First-principles data

When the reaction O-H* + AlEt3 → O-AlEt2* + C2H6 (AlEt3 = triethylaluminium) on methyl-functionalized amorphous SiO2 (model of SiOCH) with 2.8 Si-CH3/nm² and 1.4 OH/nm² (1.45 nm² slab cell, gas phase at 10 Pa) is calculated with transition-state theory on ωB97M-V//r2SCAN+rVV10 (remark: not checked against measurements; one patch of a glass that a learned potential made; the slab may have a lower form), the Arrhenius activation energy of desorption of the gaseous product (250 °C) is 0.39 eV and the log10 of the rate constant of desorption of the gaseous product in s⁻¹ (250 °C) is 11.1.

When the reaction CoCp(CO)2 → Co(C5H5)(CO)* + CO (CoCp(CO)2 = dicarbonyl(cyclopentadienyl)cobalt) on amorphous Si3N4 with surface densities of 4.3 NH2 and 4.3 NH per nm² (1.16 nm² slab cell, gas phase at 10 Pa) is calculated with transition-state theory on optB88-vdW//r2SCAN+rVV10 (remark: not checked against measurements; its edge-sharing tetrahedra may be unusually reactive; one patch of a glass that a learned potential made; the slab has a lower form; with estimated vibrations), the Arrhenius activation energy of desorption of the gaseous product (250 °C) is 0.24 eV and the log10 of the rate constant of desorption of the gaseous product in s⁻¹ (250 °C) is 12.6.

When the reaction C4H9S* + H2O → BuSH + OH* at a full inhibitor layer of butanethiol (bound by BuSH + OH* → C4H9S* + H2O; 4.1 per nm²) on amorphous WO3 with 4.1 OH per nm² (a model of tungsten's native oxide) (1.46 nm² cell, gas at 10 Pa) is calculated with transition-state theory on r2SCAN+rVV10 (remark: this method missed its lab check on layers' densities and losses; one patch of a glass that a learned potential made; with estimated vibrations), the Arrhenius activation energy of desorption of the gaseous product (250 °C) is 0.44 eV, the log10 of the prefactor of desorption of the gaseous product in s⁻¹ (250 °C) is 16.4 and the log10 of the rate constant of desorption of the gaseous product in s⁻¹ (250 °C) is 12.2.

We ran transition-state theory on HSE06-D3(BJ)//r2SCAN+rVV10 on the reaction OH* + nPrCOOH → C4H7O2* + H2O (nPrCOOH = butanoic acid) on a-HfO2 with a surface OH coverage of 6.7 per nm² (1.19 nm² slab cell, gas phase at 10 Pa) (remark: not checked against measurements; an upper limit; one patch of a glass that a learned potential made; other bonds change too; with estimated vibrations) and found that its Arrhenius activation energy of desorption of the gaseous product (250 °C) is 1.08 eV and its log10 of the rate constant of desorption of the gaseous product in s⁻¹ (250 °C) is 6.0.